NiAs-type AuSn by PET-OMat-S (machine-learned potential) => energy of formation -0.21 eV/atom; vs observed: formation enthalpy = -30.5 kJ/mol (hexagonal, 298 K)
BaRh2Zn3 (P6/mmm) by r2SCAN+SOC => density of states within about 0.2 eV of the Fermi level 0.242 states/eV per atom
MnFeZn4 (P4/mmm), +1.6% strain along the [100] axis, no transverse cell relaxation by GGA-PBEsol => net moment 0.81 μB/atom
SnPbGeSi (I2_12_12_1) by MS1 (remark: doubtful: it includes the strain energy of another functional's geometry) => energy of formation 0.21 eV/atom
ordered BiOCl0.5I0.5 (P4mm) by WC => volume 21.4 Å³/atom
HfNb3P2 (I4mm) by PBEsol+DMFT => computed band gap 0.00 eV
BaCa2Pb3S6 (C2/m) by r2SCAN+rVV10+SOC => energy of mixing from CaPbS2 and BaPbS2 in the R-3m structure 12.64 meV/atom
Mn2AlPd9 (P-3m1) by r²SCAN => net moment 0.80 μB/atom
CoSi2 (P4/mmm) by OFR2 => density of states within about 0.2 eV of the Fermi level 0.506 states/eV per atom, mean Fermi velocity 3.157 10⁵ m/s, spin polarisation near the Fermi level -52.49 %, largest spin moment on one atom 0.287 μB
PdRh2Ga3 (P4/mmm) by PET-OMat-S (machine-learned potential) => elastic constant C44 57.03 GPa, Poisson's ratio (Hill average) 0.362, longitudinal speed of sound in a polycrystal 4.696 km/s, transverse speed of sound in a polycrystal 2.182 km/s, elastic Debye temperature 300.6 K
CsKHgF6 (P3m1) by r²SCAN (remark: without LO-TO splitting) => top optical phonon 455 cm-1
Ba2ZrSnO6 (P4/mmm) by r²SCAN => energy of formation -3.04 eV/atom